{"compound": "tetragonal hafnium orthosilicate", "space_group": "I4₁/amd", "system": "vacancy on the O sublattice, net charge +1, electron spin 1/2, roughly Cs local symmetry", "method": "HSE06", "remark": "this charge is never the stable one", "net spin on all the Hf atoms [electrons]": 0.12, "net spin on all the O atoms [electrons]": 0.34, "net spin on all the Si atoms [electrons]": 0.54}
{"compound": "SrPtGe3", "space_group": "I4mm", "system": "r2SCAN structure", "method": "r2SCAN + spin-orbit coupling", "mean Fermi velocity [×10⁵ m/s]": 7.89}